- rhombohedral LaP₂Zr [No. 166]: r2SCAN meta-GGA bulk elastic modulus 105 GPa
- rhombohedral Fe₂Ni₇Y₃ [No. 166]: r2SCAN meta-GGA bulk elastic modulus 132 GPa